TaN in #187, V_N–P complex | r2SCAN+rVV10 on rescaled r2SCAN geometries (remark: not checked against measurements; the small cell strains the interstitial, raising its energy) | base-10 logarithm of the number of vacancies per host atom needed to bind half of the phosphorus atoms at 100 °C -124.3 | base-10 logarithm of the number of vacancies per host atom needed to bind half of the phosphorus atoms at 400 °C -68.6 | base-10 logarithm of the number of vacancies per host atom needed to bind half of the phosphorus atoms at 800 °C -42.9
OsAl in #221, V_Os–P complex | RPBE on rescaled r2SCAN geometries (remark: not checked against measurements) | base-10 logarithm of the number of vacancies per host atom needed to bind half of the phosphorus atoms at 100 °C -60.5 | base-10 logarithm of the number of vacancies per host atom needed to bind half of the phosphorus atoms at 400 °C -34.2 | base-10 logarithm of the number of vacancies per host atom needed to bind half of the phosphorus atoms at 800 °C -22.0
RhAl in #221, V_Rh–P complex | RPBE on rescaled r2SCAN geometries (remark: not checked against measurements; the small cell strains the interstitial, raising its energy) | base-10 logarithm of the number of vacancies per host atom needed to bind half of the phosphorus atoms at 100 °C -48.2 | base-10 logarithm of the number of vacancies per host atom needed to bind half of the phosphorus atoms at 400 °C -26.8 | base-10 logarithm of the number of vacancies per host atom needed to bind half of the phosphorus atoms at 800 °C -16.9